Calculated properties

## (100)-oriented tetragonal LaNRu2Si2 surface (space group I4/mmm), 4.1 Å film
HSE results
remark: doubtful: it includes the strain energy of another functional's geometry
surface energy γ: 1.97 J m⁻²

## Fr3FeF6 (space group Fm-3m), (110) surface, 10.1 Å film
r2SCAN+rVV10 results
surface energy γ: 0.35 J m⁻²

## (100)-oriented orthorhombic AgBa6Mg5 surface (space group Cmmm), 9.0 Å film
N12 results
remark: doubtful: it includes the strain energy of another functional's geometry
surface energy γ: 0.51 J m⁻²

## (001)-oriented monoclinic Ag2W3 surface (space group C2/m), 7.9 Å film
r²SCAN results
remark: doubtful: it includes the strain energy of another functional's geometry
surface energy γ: 2.44 J m⁻²

## (110)-oriented monoclinic O8Sr2Zr3 surface (space group C2/m), 16.9 Å film
BEEF-vdW results
remark: doubtful: it includes the strain energy of another functional's geometry
surface energy γ: 0.96 J m⁻²

## (110)-oriented cubic Al2MnV surface (space group F-43m), 16.6 Å film
r²SCAN results
remark: doubtful
surface energy γ: 0.90 J m⁻²

## (11-20)-oriented hexagonal N2TaY surface (space group P63/mmc), 6.3 Å film
r²SCAN results
surface energy γ: 2.30 J m⁻²

## (10-11)-oriented rhombohedral Bi2PSn4 surface (space group R-3m), 11.0 Å film
MACE-MPA-0 (machine-learned potential) results
surface energy γ: 0.27 J m⁻²

## (11-20)-oriented rhombohedral AuPd2V surface (space group R3m), 5.5 Å film
GGA-PBEsol results
surface energy γ: 1.80 J m⁻²

## (100)-oriented orthorhombic Hg2S5Zn3 surface (space group Imm2), 7.8 Å film
r²SCAN results
surface energy γ: 0.37 J m⁻²

## (100)-oriented tetragonal Ni2Pu2Sn surface (space group P4/mbm), 3.5 Å film
MACE-MPA-0 (machine-learned potential) results
remark: not the ground state
surface energy γ: 1.15 J m⁻²

## (100)-oriented tetragonal N3V4 surface (space group I4/mmm), 6.1 Å film
PET-OMAD-S (machine-learned potential) results
surface energy γ: 1.37 J m⁻²

## (100)-oriented tetragonal AuBaNiSn2 surface (space group P4/nmm), 9.4 Å film
SCAN+rVV10 results
remark: doubtful: it includes the strain energy of another functional's geometry
surface energy γ: 0.91 J m⁻²

## (11-20)-oriented trigonal Co2Ni7 surface (space group P-31m), 8.5 Å film
r²SCAN results
surface energy γ: 2.51 J m⁻²

## (10-10)-oriented hexagonal Al3RuSc3Sn2 surface (space group P-62m), 12.0 Å film
r²SCAN results
surface energy γ: 1.18 J m⁻²

## (100)-oriented orthorhombic InMg5 surface (space group Amm2), 6.5 Å film
SevenNet-0 (machine-learned potential) results
surface energy γ: 0.57 J m⁻²